{"formula": "InAlO2", "sg": "Fd-3m", "xc": "r2SCAN", "density ρ [g/cm^3]": 4.54, "formation energy ΔEcp relative to the most competing phases [meV per atom]": 301, "E_coh [eV/atom]": 5.07}
{"formula": "hexagonal BiIn", "sg": "P6₃/mmc, No. 194", "xc": "r2SCAN", "density ρ [g/cm^3]": 9.07, "E_coh [eV/atom]": 2.22, "total density of states (TDOS) at EF [per eV per atom]": 0.492}